Calculated properties

| formula | symmetry | method | result |
|---|---|---|---|
| cubic rubidium cerium uranium oxide Rb<sub>2</sub>CeUO<sub>6</sub> | Fm-3m, No. 225 | DFT (r2SCAN) | electron density of states mass 45 m_e; effective density of conduction states at 300 K 7.5e+21 per cm³; distance to the next conduction band 0.14 eV; hole mass 1.1 m_e; hole density of states mass 3.1 m_e; effective density of valence states at 300 K 1.4e+20 per cm³ |
| tetragonal strontium iron rhodium silicide SrFeRhSi<sub>2</sub> | I-4m2, No. 119 | DFT (r2SCAN) | mean spins with what they induce (Fe) 1.69 μB |
| hexagonal ScHSe | P-6m2, No. 187 | DFT (r2SCAN) | nearest neighbours (Sc–H) 2.08 Å; nearest neighbours (Sc–Se) 2.79 Å |
| monoclinic strontium titanium fluoride SrTiF<sub>5</sub> | P2<sub>1</sub>/c, No. 14 | r2SCAN+U shifted to the HSE06 gap | onset of direct absorption at 1 per μm 5.24 eV; calculated onset above band gap 1.93 eV; onset of direct absorption at 10 per μm 8.15 eV; direct absorption at 589 nm 0.00 per μm; efficiency of an ideal solar cell 0.5 μm thick by direct absorption 0.2 % |
| tetragonal ScZr<sub>6</sub>In intermetallic | P4/mmm, No. 123 | DFT (r2SCAN) | quadrupole coupling size (In) 68.6 MHz; highest NQR line (In) 11.4 MHz |
| cubic Na<sub>3</sub>AgIn<sub>2</sub> intermetallic | Fd-3m, No. 227 | DFT (r2SCAN) | states at the Fermi level 0.36 per eV per atom |
| trigonal CoPtSbO<sub>6</sub> | P-31c, No. 163 | r2SCAN+U | volume 11.1 Å³ per atom |
| cubic Mn<sub>5</sub>Al<sub>8</sub> intermetallic | I-43m, No. 217 | DFT (r2SCAN) | volume 14.2 Å³ per atom |
| rhombohedral cesium cadmium antimonide Cs<sub>4</sub>CdSb<sub>2</sub> | R-3m, No. 166 | r2SCAN+rVV10 | nearest neighbours (Cd–Sb) 2.65 Å; nearest neighbours (Cs–Sb) 3.79 Å |
| trigonal rubidium potassium thorium bromide RbKThBr<sub>6</sub> | P-31c, No. 163 | r2SCAN+rVV10 | hole mass (in the ab plane) 13 m_e; hole mass (along c) 3.1 m_e |
| orthorhombic HfTi<sub>2</sub>Sn intermetallic | Cmcm, No. 63 | DFT (r2SCAN) | electrons per atom (filled shells, Hf 5d) 3.2; band centre from the Fermi level (filled shells, Hf 5d) -1.52 eV; electrons per atom (filled shells, Ti 3d) 2.9; band centre from the Fermi level (filled shells, Ti 3d) -1.22 eV; electrons per atom (filled shells, Sn 5s) 1.3; band centre from the Fermi level (filled shells, Sn 5s) -8.20 eV |
| orthorhombic scandium rhodium iridium boride ScRhIr<sub>2</sub>B<sub>2</sub> | Cmmm, No. 65 | DFT (r2SCAN) | mean Bader basin volume (Sc) 11.3 Å³; mean Bader basin volume (Rh) 15.8 Å³; mean Bader basin volume (Ir) 18.0 Å³; mean Bader basin volume (B) 6.7 Å³ |